Computed values

[r²SCAN] triclinic Co1 Pa1 S4 U1 [P-1, no. 2]: magnitude of the spin contribution to the cobalt magnetic moment in the presence of SOC = 1.65 μB, magnitude of the spin contribution to the protactinium magnetic moment in the presence of SOC = 0.46 μB, magnitude of the spin contribution to the uranium magnetic moment in the presence of SOC = 2.23 μB